Calculated properties

Task: estimate the transition-state theory on r2SCAN+rVV10 result for the reaction SiH3Cl → SiH3* + Cl* on amorphous HfO2 with 6.7 OH per nm² (1.19 nm² cell, gas at 10 Pa) (remark: this method missed its lab check on sticking probabilities; a lower path may exist; an adduct forms first, over the path's highest saddle; one patch of a glass that a learned potential made).
Answer: activation energy for reaction out of the adsorbed state from the Arrhenius equation at 250 °C 0.01 eV, log10 of the first-order pre-exponential factor for reaction of the adsorbed species in s⁻¹ at 250 °C 12.4, decadic logarithm of the rate coefficient in s⁻¹ for reaction out of the adsorbed state at 250 °C 12.3 and log10 of the site-normalised forward rate (s⁻¹) at 250 °C, reverse step neglected 3.5

Q: What does transition-state theory on ωB97M-V//r2SCAN+rVV10 give for the reaction Ru(EtCp)* + H2 → RuH* + EtCpH on methylated amorphous SiO2 (a model of SiOCH), with 2.8 Si-CH3 and 1.4 OH per nm², carrying the product of O-H* + Ru(EtCp)(NC4H4) → O-Ru(EtCp)* + pyrrole (1.45 nm² cell, gas at 10 Pa) (remark: not checked against measurements; from a constrained structure, not a true saddle; one patch of a glass that a learned potential made; the adsorbed and transition states count from slightly different forms of the surface; the reference surface relaxed to a lower form; the slab may have a lower form; with estimated vibrations)?
A: The activation energy for reaction out of the adsorbed state from the Arrhenius equation at 250 °C is 1.26 eV and the decadic logarithm of the rate coefficient in s⁻¹ for reaction out of the adsorbed state at 250 °C is 0.9.

Task: estimate the transition-state theory on rev-vdW-DF2//r2SCAN+rVV10 result for the reaction [C8H17O3P]H* + HfCl4 → [C8H17O3P]HfCl3* + HCl at a full inhibitor layer of octylphosphonic acid (bound by OctPO3H2 → PC8H18O3* + ½ H2; 5.4 per nm²), less one molecule per cell, on bare Cu(111) slab (in-plane cell area 1.48 nm², pressure of the gas 10 Pa) (remark: not checked against measurements; from a constrained structure, not a true saddle; the reference layer relaxed to a lower form; the top may be a constrained point on the way into the layer; with estimated vibrations).
Answer: activation energy for reaction out of the adsorbed state from the Arrhenius equation at 250 °C 1.20 eV, decadic logarithm of the rate coefficient in s⁻¹ for reaction out of the adsorbed state at 250 °C 0.5 and lg of the reactive collision probability at the surface at 250 °C -14.5

Q: What does transition-state theory on optB88-vdW//r2SCAN+rVV10 give for the reaction [C4H9S]* + InMe3 → Me* + [C4H9S]InMe2 (InMe3 = trimethylindium) at a full inhibitor layer of butanethiol (bound by BuSH → C4H9S* + ½ H2; 5.6 per nm²) on clean (100) surface of TiN (in-plane cell area 1.78 nm², pressure of the gas 10 Pa) (remark: not checked against measurements; from a constrained structure, not a true saddle; its electronic state is in doubt; the constraint may raise the top; the reference layer relaxed to a lower form; with estimated vibrations)?
A: The activation energy for reaction out of the adsorbed state from the Arrhenius equation at 250 °C is 2.09 eV and the decadic logarithm of the rate coefficient in s⁻¹ for reaction out of the adsorbed state at 250 °C is -9.0.

Q: What does transition-state theory on optB88-vdW//r2SCAN+rVV10 give for the reaction Ru(tmm)(CO)3 → Ru(tmm)(CO)2* + CO* (Ru(tmm)(CO)3 = tricarbonyl(trimethylenemethane)ruthenium) at a full inhibitor layer of butyl(dimethylamino)dimethylsilane (bound by SiMe2(nBu)(NMe2) → SiC8H20N* + ½ H2; 1.9 per nm²), less one molecule per cell, on bare Ru(0001) slab (in-plane cell area 1.57 nm², pressure of the gas 10 Pa) (remark: not checked against measurements; with estimated vibrations)?
A: The activation energy for reaction out of the adsorbed state from the Arrhenius equation at 250 °C is 0.20 eV, the decadic logarithm of the rate coefficient in s⁻¹ for reaction out of the adsorbed state at 250 °C is 11.1, the log10 of the back-reaction rate constant in s⁻¹ at 250 °C is 12.3 and the log10 of the site-normalised forward rate (s⁻¹) at 250 °C, reverse step neglected is 4.2.

Task: estimate the transition-state theory on r2SCAN+rVV10 result for the reaction C4H10O3P* + H2O → BuPO3H2 + OH* at a full inhibitor layer of butylphosphonic acid (bound by BuPO3H2 + OH* → PC4H10O3* + H2O; 5.4 per nm²) on amorphous Al₂O₃ with 7.2 OH/nm² (in-plane cell area 1.11 nm², pressure of the gas 10 Pa) (remark: this method missed its lab check on layers' densities and losses; an upper limit; one patch of a glass that a learned potential made; the reference surface relaxed to a lower form; the slab has a lower form).
Answer: activation energy for reaction out of the adsorbed state from the Arrhenius equation at 250 °C 0.91 eV, log10 of the first-order pre-exponential factor for reaction of the adsorbed species in s⁻¹ at 250 °C 11.2, decadic logarithm of the rate coefficient in s⁻¹ for reaction out of the adsorbed state at 250 °C 2.5 and lg of the reactive collision probability at the surface at 250 °C -10.7

Q: What does transition-state theory on rev-vdW-DF2//r2SCAN+rVV10 give for the reaction Ru(tmm)(CO)3 → C7H5O3Ru* + H* (by C-H scission; Ru(tmm)(CO)3 = tricarbonyl(trimethylenemethane)ruthenium) at a full inhibitor layer of butanethiol (bound by BuSH → C4H9S* + ½ H2; 6.1 per nm²) on bare W(110) slab (in-plane cell area 1.48 nm², pressure of the gas 10 Pa) (remark: not checked against measurements; a structure isn't fully relaxed; from a constrained structure, not a true saddle; with estimated vibrations)?
A: The activation energy for reaction out of the adsorbed state from the Arrhenius equation at 250 °C is 4.61 eV, the decadic logarithm of the rate coefficient in s⁻¹ for reaction out of the adsorbed state at 250 °C is -34.0 and the lg of the reactive collision probability at the surface at 250 °C is -50.2.

Q: What does transition-state theory on optB88-vdW//r2SCAN+rVV10 give for the reaction MoO2(acac)2 → MoC10H14O5* + O* (MoO2(acac)2 = bis(acetylacetonato)dioxomolybdenum) on H-passivated Si(100)-2×1 with each dimer atom bonded to one H (in-plane cell area 2.36 nm², pressure of the gas 10 Pa) (remark: r2SCAN+rVV10 missed its lab check on sticking probabilities)?
A: The activation energy for reaction out of the adsorbed state from the Arrhenius equation at 250 °C is 0.58 eV, the decadic logarithm of the rate coefficient in s⁻¹ for reaction out of the adsorbed state at 250 °C is 5.9 and the log10 of the site-normalised forward rate (s⁻¹) at 250 °C, reverse step neglected is 0.9.